DFT results

## TiIrRhIn (I-4m2), +1% biaxial strain in the (001) plane
r²SCAN results
ε⊥ (normal to the (001) plane): -1.036 %